{"formula": "rhombohedral AlV3O6", "sg": "R3", "xc": "PBEsol", "remark": "not the ground state", "formation energy from the elements [eV per atom]": -2.46}
{"formula": "orthorhombic NaSnI3", "sg": "Cmc2_1", "xc": "LDA", "formation energy from the elements [eV per atom]": -1.08}
{"formula": "orthorhombic CdGePSb", "sg": "I2_12_12_1", "xc": "r²SCAN+rVV10", "formation energy from the elements [eV per atom]": -0.02}
{"formula": "tetragonal Na2HgSiSe4", "sg": "I-42m", "xc": "r2SCAN", "formation energy from the elements [eV per atom]": -0.77}
{"formula": "trigonal MgYGaGe2", "sg": "P3m1", "xc": "r2SCAN", "formation energy from the elements [eV per atom]": -0.55}
{"formula": "cubic CaHg3F8", "sg": "Pm-3m", "xc": "PBEsol", "formation energy from the elements [eV per atom]": -2.05}
{"formula": "CdAt2", "sg": "R-3m", "xc": "r²SCAN+SOC", "remark": "doubtful: it includes the strain energy of another functional's geometry", "formation energy from the elements [eV per atom]": -0.49}
{"formula": "monoclinic HfTaPd10", "sg": "C2/m", "xc": "TM", "formation energy from the elements [eV per atom]": -0.50}
{"formula": "tetragonal Hf2WB2", "sg": "P4/mbm", "xc": "revTPSS", "formation energy from the elements [eV per atom]": -0.65}
{"formula": "Cd2Sn3O8", "sg": "C2/m", "xc": "vdW-DF2", "formation energy from the elements [eV per atom]": -1.53}
{"formula": "cubic SrHfIrAl", "sg": "F-43m", "xc": "HSE06", "formation energy from the elements [eV per atom]": -0.23}
{"formula": "MgZnAsI", "sg": "R-3m", "xc": "r²SCAN+D3(BJ)", "formation energy from the elements [eV per atom]": -0.81}
{"formula": "SnVS4", "sg": "P2/m", "xc": "rVV10", "formation energy from the elements [eV per atom]": -0.65}
{"formula": "triclinic ordered CaZn0.25Hg0.75As", "sg": "P1", "xc": "PBEsol", "formation energy from the elements [eV per atom]": -0.73}
{"formula": "tetragonal Ca3Ag2Ga", "sg": "P4/mmm", "xc": "r²SCAN+SOC", "formation energy from the elements [eV per atom]": -0.35}
{"formula": "tetragonal YZnBC", "sg": "P4/nmm", "xc": "r2SCAN", "formation energy from the elements [eV per atom]": -0.42}
{"formula": "trigonal YAgTe2", "sg": "P-3m1", "xc": "HSE06", "formation energy from the elements [eV per atom]": -1.13}
{"formula": "rhombohedral ordered MgS0.8Te0.2", "sg": "R3m", "xc": "r²SCAN+D3(BJ)", "remark": "doubtful: it includes the strain energy of another functional's geometry", "formation energy from the elements [eV per atom]": -1.52}
{"formula": "K3ScCl6", "sg": "R-3", "xc": "LDA", "formation energy from the elements [eV per atom]": -2.24}
{"formula": "orthorhombic ordered KLiTe0.5Se0.5", "sg": "Pmc2_1", "xc": "optPBE-vdW", "formation energy from the elements [eV per atom]": -1.18}
{"formula": "orthorhombic BAl2InN3P", "sg": "Amm2", "xc": "AM05", "formation energy from the elements [eV per atom]": -0.70}
{"formula": "cubic LiTiRhGe", "sg": "F-43m", "xc": "PBEsol", "formation energy from the elements [eV per atom]": -0.75}
{"formula": "monoclinic ordered Cs0.5K0.5SbO2", "sg": "C2", "xc": "r²SCAN+D3(BJ)", "remark": "doubtful: it includes the strain energy of another functional's geometry", "formation energy from the elements [eV per atom]": -1.65}
{"formula": "Mg3TeS2", "sg": "Cmc21", "xc": "AM05", "formation energy from the elements [eV per atom]": -1.15}